Within r2SCAN meta-GGA, TaScCa2O6 (Fm-3m) is found to have a ΔE_f of -3.39 eV per atom.
Mg2PtAl (P63/mmc) was studied in RPA@r2SCAN, where its ΔE_f equals -0.72 eV per atom.
MoCo2IrSi5 (Cm) was studied in BEEF-vdW (remark: doubtful: it includes the strain energy of another functional's geometry), where its ΔE_f equals -0.35 eV per atom.
InGeTe3 (R-3) was studied in r2SCAN meta-GGA (remark: doubtful: it includes the strain energy of another functional's geometry), where its ΔE_f equals -0.27 eV per atom.
Within DFT (PBEsol), GaCoRuTa (P-43m) is found to have a ΔE_f of -0.43 eV per atom.
Within DFT (PBEsol), Na2CdSTe (P3m1) is found to have a ΔE_f of -0.82 eV per atom.
Within HSE06 hybrid DFT, AlRuNi2C (P4/mmm) is found to have a ΔE_f of -0.27 eV per atom.
Within HSE06+D3(BJ), TaNbS2Se2 (C2/m) (remark: doubtful: it includes the strain energy of another functional's geometry) is found to have a ΔE_f of -1.05 eV per atom.
Within LAK, TaHf2Cr4Mo (Pmmm) (remark: doubtful: it includes the strain energy of another functional's geometry) is found to have a ΔE_f of 0.66 eV per atom.
Within DFT (PBEsol), CaLaY2Te4 (Imma) (Imma order with 62% unlike pairs) is found to have a ΔE_f of -1.48 eV per atom.
Within RPA@r2SCAN, PtSrP6 (C2/m) is found to have a ΔE_f of -0.49 eV per atom.
Within PET-OMAD-S (machine-learned potential), MoTiCN (P4/mmm) is found to have a ΔE_f of -0.76 eV per atom.
Within DFT (PBEsol), GaInMgTe4 (I-4) is found to have a ΔE_f of -0.44 eV per atom.
Within r2SCAN+rVV10, InPd4 (Imma) is found to have a ΔE_f of -0.35 eV per atom.
Cs3KPd2H4 (Amm2) was studied in r2SCAN meta-GGA, where its ΔE_f equals -0.30 eV per atom.
Ca2ScPd4Ge3 (P-4m2) was studied in r2SCAN meta-GGA, where its ΔE_f equals -0.80 eV per atom.